Simulation summary

When SiCl4(ads) → SiCl3(ads) + Cl(ads) on C54-TiSi2(131) (Si/Ti termination, a < b < c) is calculated with harmonic transition-state theory on RPBE//rev-vdW-DF2, the log10 of the backward rate constant in s⁻¹ (300 °C, per site at unit coverages) is -8.3 and the log10 of the reaction probability per collision from the gas (300 °C) is -6.3.
We ran harmonic transition-state theory on r2SCAN+rVV10//rev-vdW-DF2 on the reaction Co(EtCp)* + H* → Co* + EtCpH* on Al/Co-terminated CoAl(110) (EtCpH: 1-ethylcyclopentadiene) (remark: the same calculation in rev-vdW-DF2 missed its lab check on barriers; the energy of spin polarization is rev-vdW-DF2's; the program warned about an electronic state; may be too high, as its change with spin is borrowed; the saddle is only one stage's, and another may be higher; DFT didn't follow the whole path; the slab's lower magnetic state isn't used) and found that its log10 of the backward rate constant in s⁻¹ (300 °C, per site at unit coverages) is 3.2.
We ran harmonic transition-state theory on rev-vdW-DF2 on the surface reaction MoO2Cl2(ads) + AlH3(ads) → AlH3Cl(ads) + MoO2Cl(ads) on Mo(110) (remark: this method missed its lab check on barriers; a bond is so stretched that an adsorbate may be little more than its pieces; only an estimate, as no saddle converged) and found that its log10 of the backward rate constant in s⁻¹ (300 °C, per site at unit coverages) is 0.0.
We ran harmonic transition-state theory on optB88-vdW//rev-vdW-DF2 on scission of surface-bound SiH2CH3 into surface-bound CH3 and SiH2 on Ru(0001) (remark: the same calculation in rev-vdW-DF2 missed its lab check on barriers; the barrier may be far too high, as the path may not begin at the reactant's lowest pose) and found that its log10 of the backward rate constant in s⁻¹ (300 °C, per site at unit coverages) is 7.1.
When the reaction H2* → 2 H* on Rh(111) precovered with 9.9 CO per nm² (1.01 nm² cell) is calculated with harmonic transition-state theory on RPBE//rev-vdW-DF2, the log10 of the backward rate constant in s⁻¹ (300 °C, per site at unit coverages) is 7.0 and the log10 of the reaction probability per collision from the gas (300 °C, if the layer doesn't block it) is -5.5.
We ran harmonic transition-state theory on optB88-vdW//rev-vdW-DF2 on SiH3SiH2SiH2* → SiH2SiH2* + SiH3* on hex. MoSi2(10-11) (Si-term.) (remark: the same calculation in rev-vdW-DF2 missed its lab check on barriers; only an estimate, as no saddle converged; further bonds break past the saddle) and found that its log10 of the backward rate constant in s⁻¹ (300 °C, per site at unit coverages) is -0.4.